InGeSb in #160
functional: r²SCAN
bulk modulus: 27 GPa

Au2AgSn4 in R-3m
functional: r²SCAN
lattice constant a: 4.548 Å
lattice constant c: 28.14 Å
density: 9.652 g/cm³
mean distance to the nearest neighbour: 2.826 Å

MgSc2GeN4 in #121, -1.5% uniaxial strain along [100], other dimensions held
functional: HSE06
calculated band gap: 4.07 eV

YCuZnIn2 in I4mm
functional: HSE06
calculated band gap: 0.00 eV

YRu2NiGa4 in #166
functional: HSE03
density of states within about 0.2 eV of the Fermi level: 0.386 states/eV per atom

TiNi5Cu2 in #139, +0.8% biaxial strain in the (001) plane
functional: r²SCAN
volume: 11.2 Å³/atom

H4SnNBr3 in R3
functional: GGA-PBEsol
energy of formation: -0.73 eV/atom

ZrGeO4 in #65
functional: mBJ
hole mass (harmonic mean over directions): 1.982 m_e

9R-ZnS
functional: PET-MAD-S 1.6+D3(BJ) (machine-learned potential)
shear modulus (Hill average): 33.41 GPa
Young's modulus (Hill average): 87.70 GPa
elastic constant C11: 126.2 GPa
elastic constant C12: 58.56 GPa
elastic constant C13: 47.06 GPa
elastic constant C33: 144.6 GPa
measured: ZnS (F-43m): Young's modulus = 74.5 GPa (Cleartran); ZnS (sphalerite, F-43m): shear modulus = 31.5 GPa (298 K)

Cd2SnHg3Te6 in #8, at 4 GPa
functional: r²SCAN
volume: 27.0 Å³/atom

ZnLuAlTe4 in I-4
functional: GGA-PBEsol
bulk modulus: 26 GPa

Ni3Sb in #139
functional: PET-OMat-S (machine-learned potential)
lowest optical phonon at the zone centre (negative if imaginary): 137.9 cm⁻¹

TaMo3 in #71, +2% uniaxial strain along [001]
functional: r²SCAN
longest distance from Ta to its first shell of neighbours: 2.823 Å
mean transverse strain: -0.619 %

C4H12F4O2Se2Sn2 in P-1
functional: rVV10
remark: without LO-TO splitting
top optical phonon: 3081 cm-1

InBr2I in P63/mmc
functional: GGA-PBEsol
remark: doubtful: it relaxed to a cell whose proportions differ from the given one's by over 8%
energy of formation: -0.48 eV/atom

MoCu3Co2 in #187
functional: LDA
remark: doubtful: it includes the strain energy of another functional's geometry
energy of formation: 0.33 eV/atom

C4H7BrClNS2 in #9
functional: HSE06
mean distance from the Cl site to its 2 nearest neighbours: 2.440 Å

Ca2CuRh3 in #166
functional: GGA-PBEsol
volume: 17.0 Å³/atom

CdIn4Se7 in C2/c
functional: evGW0@r2SCAN
calculated band gap: 1.12 eV

PbCdSn2Se4 in #67
functional: HSE06
calculated band gap: 0.00 eV

In2Si2O7 in Fd-3m
functional: GAM
hole mass (harmonic mean over directions): 1.800 m_e

Pb3MgS4 in #123, +3% biaxial strain in the (001) plane, other dimensions held
functional: HLE16
calculated band gap: 1.57 eV

CuBGeS4 in #82
functional: vdW-DF-cx
remark: doubtful
mean electron mass: 0.61 m_e

MnAl in #221, +0.75% uniaxial strain along [111]
functional: CHGNet 0.3.0 (machine-learned potential)
volume: 12.9 Å³/atom